- Si(100)-(2×1) passivated with one Cl per dimer atom (two per dimer), etch step (*Si)SiCl3 + HCl(g) → *SiH + SiCl4(g) (HCl breaking the last Si-Si back bond; once the site has reacted with 2 Cl2; Ge in place of one of the site's Si neighbours), 1.18 nm² cell: HSE06-D3(BJ)//r²SCAN+rVV10 (remark: not checked against measurements; includes the strain of a crowded layer) E_ads of the reactant prior to reaction (more negative = stronger binding) -0.23 eV